First-principles data

TiNbSi4 (F222), (110) surface, 6.3 Å film by DFT (PBE) -> near-Fermi-level density of states (DOS, window half-width ≈ 0.2 eV) 0.626 states/eV per atom